Calculations on hexagonal Hf2GaN (P6_3/mmc, hexagonal) with r²SCAN yield a charge-current spin polarization Pj (majority spin positive) of 0.00 %, a smallest principal plasma frequency of 3.77 eV, a largest plasma energy ħω_p along any direction of 4.65 eV, a ρλ figure of merit of 16.4 10⁻¹⁶ Ω m², a best-axis resistivity scaling figure of merit ρ0 × λ of 15.3 10⁻¹⁶ Ω m² and a ρ0λ along the worst transport axis of 19.1 10⁻¹⁶ Ω m².

Calculations on Ca2Ni2In (Cmmm) with r²SCAN yield a charge-current spin polarization Pj (majority spin positive) of 12 %, a smallest principal plasma frequency of 4.37 eV, a largest plasma energy ħω_p along any direction of 4.52 eV, a ρλ figure of merit of 13.8 10⁻¹⁶ Ω m², a best-axis resistivity scaling figure of merit ρ0 × λ of 12.4 10⁻¹⁶ Ω m² and a ρ0λ along the worst transport axis of 15.6 10⁻¹⁶ Ω m².